Within HSE06, OsHfGe (space group #189) (remark: not checked against measurements; the lattice has imaginary phonons at 295 K in one or more functionals) is found to have a ballistic conductance per unit area across the (0001) plane of 0.746 ×10¹⁵ S/m², a ballistic conductance per unit area across the (10-10) plane of 0.211 ×10¹⁵ S/m², a ballistic conductance per unit area across the (11-20) plane of 0.211 ×10¹⁵ S/m², a ballistic conductance per unit area across the (10-11) plane of 0.647 ×10¹⁵ S/m² and an average Sharvin conductance per unit area over all plane orientations of 0.453 ×10¹⁵ S/m².

Pt3Ge2 (space group #63) was studied in RPBE (remark: not checked against measurements; the lattice has imaginary phonons at 295 K in one or more functionals), where its ballistic conductance per unit area across the (001) plane equals 0.509 ×10¹⁵ S/m², its ballistic conductance per unit area across the (100) plane equals 0.702 ×10¹⁵ S/m², its ballistic conductance per unit area across the (010) plane equals 0.453 ×10¹⁵ S/m², its ballistic conductance per unit area across the (110) plane equals 0.683 ×10¹⁵ S/m², its ballistic conductance per unit area across the (101) plane equals 0.661 ×10¹⁵ S/m² and its ballistic conductance per unit area across the (011) plane equals 0.490 ×10¹⁵ S/m².

Nb3B4 (space group Immm) was studied in TASK (remark: not checked against measurements), where its ballistic conductance per unit area across the (001) plane equals 0.617 ×10¹⁵ S/m², its ballistic conductance per unit area across the (100) plane equals 0.808 ×10¹⁵ S/m², its ballistic conductance per unit area across the (010) plane equals 0.716 ×10¹⁵ S/m², its ballistic conductance per unit area across the (110) plane equals 0.726 ×10¹⁵ S/m², its ballistic conductance per unit area across the (101) plane equals 0.800 ×10¹⁵ S/m² and its ballistic conductance per unit area across the (011) plane equals 0.711 ×10¹⁵ S/m².

Nb7B4C4 (space group #71) (r²SCAN geometry, a < b < c setting) was studied in PBEsol, where its ballistic conductance per unit area across the (001) plane equals 0.157 ×10¹⁵ S/m², its ballistic conductance per unit area across the (100) plane equals 0.477 ×10¹⁵ S/m², its ballistic conductance per unit area across the (010) plane equals 0.420 ×10¹⁵ S/m², its ballistic conductance per unit area across the (110) plane equals 0.430 ×10¹⁵ S/m², its ballistic conductance per unit area across the (101) plane equals 0.475 ×10¹⁵ S/m² and its ballistic conductance per unit area across the (011) plane equals 0.418 ×10¹⁵ S/m².

Within HSE06, InPd2 (space group #62) (remark: not checked against measurements) is found to have a ballistic conductance per unit area across the (001) plane of 0.661 ×10¹⁵ S/m², a ballistic conductance per unit area across the (100) plane of 0.435 ×10¹⁵ S/m², a ballistic conductance per unit area across the (010) plane of 0.592 ×10¹⁵ S/m², a ballistic conductance per unit area across the (110) plane of 0.547 ×10¹⁵ S/m², a ballistic conductance per unit area across the (101) plane of 0.494 ×10¹⁵ S/m² and a ballistic conductance per unit area across the (011) plane of 0.648 ×10¹⁵ S/m².